Computed values

We ran r²SCAN+rVV10 on C₁₁H₂₀Cl₃NO₃ (P2₁, monoclinic) and found that its volume is 10 Å³ per atom.
When InSbSe3 (Cmc21) is calculated with r²SCAN+rVV10, the mean Bader basin volume (In) is 17.6 Å³, the mean Bader basin volume (Sb) is 21.8 Å³ and the mean Bader basin volume (Se) is 31.4 Å³.
We ran DFT-r2SCAN on lutetium niobate (LuNbO₄) (P2/c, monoclinic) and found that its quadrupole coupling size (Nb) is 99.5 MHz and its highest NQR line (Nb) is 16.6 MHz.
When calcium diazenide (CaN₂) (I4/mmm, tetragonal) is calculated with DFT-HSE06, the computed band gap is 0.8 eV.